DFT results

At the DD-r²SCANH level, CsNaSeF6 (P312) shows a computed band gap of 8.61 eV.

According to MS2, MoWOF<sub>8</sub> (Cm) (remark: doubtful: the cells may be in different spin or electronic states, so their differences needn't come from the stated change) has a computed band gap of 0.90 eV.

Experimentally, MgSnO3 (phase not stated) has an optical gap of 3.38 eV (film, direct allowed, spray-deposited from 1:1 Mg:Sn solution, annealed at 500 C, Tauc plot). At the SOGGA11-X level, MgSnO<sub>3</sub> (magnesium metastannate) (P2<sub>1</sub>/m) (biaxially strained by +1.5% in the (001) plane) shows a computed band gap of 5.30 eV.

At the DFT-HSE06 level, Au2GeSb (R3m) shows a computed band gap of 0.00 eV.